Simulation summary

A (10-10)-oriented surface of EuCdSn in P6_3mc (16.9 Å thick layer) was studied in hybrid DFT (HSE06) (remark: doubtful), where its E_vac − EF equals 4.5 eV.
Within DFT (PBEsol), a (11-20)-oriented surface of Pt3CuAl6 in P3m1 (8.4 Å thick layer) is found to have an E_vac − EF of 4.8 eV.
A (10-10)-oriented surface of Be2Ru in P6_3/mmc (7.5 Å thick layer) was studied in r2SCAN+SOC, where its E_vac − EF equals 4.6 eV.
The (11-20) surface of Gd2Tl in P63/mmc (5.4 Å film) was studied in HISS, where its E_vac − EF equals 3.3 eV.
An antimony atom occupying a selenium lattice site (site 2 of 2) in a sheet of ordered MoS0.5SeTe0.5 (1 of 12 replaced) was studied in DFT (PBEsol) (remark: doubtful), where its E_vac − EF equals 4.7 eV.
A (110) slab of MgIr8 (film thickness ~12 Å, {100}-oriented with respect to the parent cubic axes, Pt in place of the outermost Ir) was studied in hybrid DFT (HSE06), where its E_vac − EF equals 5.3 eV.
Within MGGAC, a (0001)-oriented surface of In2Te in P-3m1 (16.6 Å thick layer) is found to have an E_vac − EF of 3.9 eV.
A (001)-oriented surface of Co2Pt3Ni4 in C2/m (11.1 Å thick layer) was studied in HISS, where its E_vac − EF equals 4.5 eV.
Within hybrid DFT (HSE06), a (100)-oriented surface of Fe3Al2B2 in Cmmm (7.2 Å thick layer) (remark: doubtful) is found to have an E_vac − EF of 4.2 eV.
Within DFT (r2SCAN), a (100)-oriented surface of Y2Rh2Au in P4/mbm (10.7 Å thick layer) is found to have an E_vac − EF of 3.2 eV.
Within DFT (PBEsol), a (110)-oriented surface of W2MoGe2Si4 in I4mm (4.6 Å thick layer) is found to have an E_vac − EF of 4.5 eV.
A (001)-oriented surface of AgAu3Sn in C2/c (9.7 Å thick layer) was studied in DFT (r2SCAN) (remark: doubtful: the cells may differ in a second way, such as a distortion that only some of them made, so their differences needn't come from the stated change), where its E_vac − EF equals 4.7 eV.
A (101) slab of PtGaSi (thickness: approx. 10 Å, indexing: ordered cell, substitution: In for outermost Ga) was studied in MS-PBEl, where its E_vac − EF equals 4.4 eV.
A (101)-oriented surface of Nb5VW4 in P4/mmm (12.5 Å thick layer) was studied in hybrid DFT (HSE06), where its E_vac − EF equals 3.8 eV.
Within r2SCAN+D3(BJ)+SOC, a (10-10)-oriented surface of Ti3Pd3Ge2Si in P-62m (11.3 Å thick layer) is found to have an E_vac − EF of 3.7 eV.
Within rev-vdW-DF2, the neutral titanium vacancy (next to 4 S and 2 Se) in a sheet of ordered Hf0.6Ti0.4S0.8Se1.2 (30 atoms/cell) (remark: doubtful: the cell, or its vacuum, may be too small for this result) is found to have an E_vac − EF of 6.2 eV.